Crystal; Case; Functional; Remark; Force opposing the fragment's departure at 13.77 fs [eV/Å]; Force opposing the fragment's departure at 25.37 fs [eV/Å]; Force opposing the fragment's departure at 39.99 fs [eV/Å]; Force opposing the fragment's departure at 57.12 fs [eV/Å]; Force opposing the fragment's departure at 76.79 fs [eV/Å]; Force opposing the fragment's departure at 96.63 fs [eV/Å]
rearranged form of amorphous HfO2 with F, then modified (O replaced by 2 F: 1.7 per nm²); recoil ejection of HfF from the surface, 18.64 eV recoil of HfF as a whole along the outward surface normal, 5 Hf-O and 2 Hf-F bonds to the surface, Hf 3.35 Å below the highest atom, 1.19 nm² cell, 0 K, single trajectory, departing fragment = kicked atoms plus any ligands still attached, minus any atoms that broke away; r2SCAN molecular dynamics; "may be off, as the trajectory didn't conserve energy well; a learned potential made the glass"; 6.11; 6.72; 6.03; 2.06; 3.32; 4.04